Calculated properties

| crystal | symmetry | system | functional | remark | result |
|---|---|---|---|---|---|
| delta-ZrH2 | Fm-3m | - | DFT (r2SCAN) | doubtful: the cell is unstable against strain in DFT | elastic constant C11 78.69 GPa; elastic constant C12 169.7 GPa; elastic constant C44 -47.87 GPa |
| ZrV2N3 | I4/mmm | - | SevenNet-0 (machine-learned potential) | - | elastic constant C11 348.5 GPa; elastic constant C12 283.0 GPa; elastic constant C13 193.8 GPa; elastic constant C33 450.5 GPa; elastic constant C44 -26.99 GPa |
| CaB12Si | P4/mmm | - | SevenNet-l3i5 (machine-learned potential) | - | elastic constant C11 328.4 GPa; elastic constant C12 52.32 GPa; elastic constant C13 56.08 GPa; elastic constant C33 350.9 GPa; elastic constant C44 -22.42 GPa |
| HfTiS4 | P-4m2 | - | MACE-MPA-0 (machine-learned potential) | - | elastic constant C11 119.1 GPa; elastic constant C12 118.5 GPa; elastic constant C13 56.91 GPa; elastic constant C33 112.2 GPa; elastic constant C44 -181.1 GPa |
| lithium bismuthate | R-3 | - | DFT-PBE | - | elastic constant C11 154.0 GPa; elastic constant C12 71.33 GPa; elastic constant C13 11.76 GPa; elastic constant C33 69.09 GPa; elastic constant C44 1.16 GPa |
| PbSiCTe | R3m | - | rVV10 | doubtful: the cell is unstable against strain in DFT | elastic constant C11 71.89 GPa; elastic constant C12 22.31 GPa; elastic constant C13 7.97 GPa; elastic constant C33 34.43 GPa; elastic constant C44 -6.99 GPa |
| Ba2PTaS6 | R-3 | - | PET-OMat-S (machine-learned potential) | - | elastic constant C11 66.37 GPa; elastic constant C12 85.14 GPa; elastic constant C13 42.72 GPa; elastic constant C33 105.5 GPa; elastic constant C44 9.83 GPa |
| Sn2CdSeTe2 | P3m1 | - | PET-OMat-S (machine-learned potential) | - | elastic constant C11 48.60 GPa; elastic constant C12 29.36 GPa; elastic constant C13 15.44 GPa; elastic constant C33 28.58 GPa; elastic constant C44 1.07 GPa |
| Li4NBr | P-43m | - | DFT-PBEsol | doubtful: the cell is unstable against strain in DFT | elastic constant C11 16.16 GPa; elastic constant C12 22.73 GPa; elastic constant C44 5.98 GPa |
| AlYO3 | P3m1 | - | DFT (LDA) | doubtful: the cell is unstable against strain in DFT | elastic constant C11 273.9 GPa; elastic constant C12 157.8 GPa; elastic constant C13 77.78 GPa; elastic constant C33 96.20 GPa; elastic constant C44 65.35 GPa |
| PbSi5Ge6 | P-4m2 | - | PET-OMAD-S (machine-learned potential) | - | elastic constant C11 120.6 GPa; elastic constant C12 31.67 GPa; elastic constant C13 51.46 GPa; elastic constant C33 99.39 GPa; elastic constant C44 -17.56 GPa |
| Ca2H3NO6 | P-62m | - | DFT-PBEsol | doubtful: the cell is unstable against strain in DFT | elastic constant C11 109.5 GPa; elastic constant C12 68.04 GPa; elastic constant C13 35.98 GPa; elastic constant C33 134.9 GPa; elastic constant C44 -941.2 GPa; shear modulus (Hill average) 27.67 GPa |
| disodium oxide | Pn-3m | - | RPBE | - | elastic constant C11 22.80 GPa; elastic constant C12 27.66 GPa; elastic constant C44 14.25 GPa |
| AgCuNiSn | F-43m | - | PET-OMat-S (machine-learned potential) | - | elastic constant C11 93.48 GPa; elastic constant C12 119.2 GPa; elastic constant C44 34.07 GPa |
| Au2PbHfO4 | P-3m1 | - | MACE-MPA-0 (machine-learned potential) | - | elastic constant C11 149.6 GPa; elastic constant C12 74.92 GPa; elastic constant C13 99.42 GPa; elastic constant C33 161.3 GPa; elastic constant C44 -16.60 GPa |
| GaSbSe2Te | R3m | - | DFT (LDA) | doubtful: the cell is unstable against strain in DFT | elastic constant C11 80.59 GPa; elastic constant C12 49.56 GPa; elastic constant C13 36.33 GPa; elastic constant C33 55.10 GPa; elastic constant C44 -0.84 GPa |
| rocksalt copper(II) oxide | - | - | MACE-MPA-0 (machine-learned potential) | - | elastic constant C11 170.7 GPa; elastic constant C12 173.7 GPa; elastic constant C44 48.45 GPa |
| PtSn | Pm-3m | on the lattice of CoSn | SevenNet-l3i5 (machine-learned potential) | - | elastic constant C11 329.1 GPa; elastic constant C12 341.2 GPa; elastic constant C44 53.70 GPa |
| KAl2Ga | F-43m | - | PET-MAD-S 1.6 (machine-learned potential) | - | elastic constant C11 53.55 GPa; elastic constant C12 27.45 GPa; elastic constant C44 -27.73 GPa |
| PbSnSe2 | P4mm | - | rev-vdW-DF2 | doubtful: the cell is unstable against strain in DFT | elastic constant C11 21.46 GPa; elastic constant C12 76.87 GPa; elastic constant C13 16.54 GPa; elastic constant C33 32.67 GPa; elastic constant C44 2.53 GPa |
| Hf2ZrTiS8 | P-42m | - | SevenNet-l3i5 (machine-learned potential) | - | elastic constant C11 140.2 GPa; elastic constant C12 64.44 GPa; elastic constant C13 65.82 GPa; elastic constant C33 157.2 GPa; elastic constant C44 -48.24 GPa |
| PdSiC | F-43m | - | PET-OMat-S (machine-learned potential) | - | elastic constant C11 59.54 GPa; elastic constant C12 177.2 GPa; elastic constant C44 -781.0 GPa |
| Ir2ZnGa2 | I4/mmm | - | SevenNet-l3i5 (machine-learned potential) | - | elastic constant C11 94.04 GPa; elastic constant C12 141.2 GPa; elastic constant C13 140.8 GPa; elastic constant C33 317.9 GPa; elastic constant C44 -12.09 GPa |
| Ni2Cu3Al3 | P4mm | - | PET-OMat-S (machine-learned potential) | - | elastic constant C11 125.6 GPa; elastic constant C12 149.2 GPa; elastic constant C13 114.1 GPa; elastic constant C33 199.9 GPa; elastic constant C44 85.15 GPa |